| Crystal | System | Theory | Remark | Common logarithm of the fraction of sites occupied by the intact molecule at equilibrium at 250 °C, disregarding reactions |
|---|---|---|---|---|
| amorphous SiO₂ with 4.1 Si-CH₃ groups/nm² | Mo(CO)6 adsorbed, 1.45 nm² supercell, gas pressure 10 Pa | transition-state theory on HSE06-D3(BJ)//r²SCAN+rVV10 | not checked against measurements; one patch of a glass that a learned potential made; the slab may have a lower form | -7.3 |